{"compound": "Cd₃UO₆", "space_group": "P2₁/c, no. 14", "system": "(10-2)-oriented surface", "method": "DFT-r2SCAN", "E_surf [J/m^2]": 1.0}
{"compound": "MgGa₂SiN₄", "space_group": "I-42m, no. 121", "system": "(110)-oriented surface", "method": "r2SCAN+rVV10", "remark": "from the mean of two faces 0.9 eV apart", "semilocal electron affinity χ = E_vac − EC [eV]": 2.80, "semilocal IP [eV]": 6.12}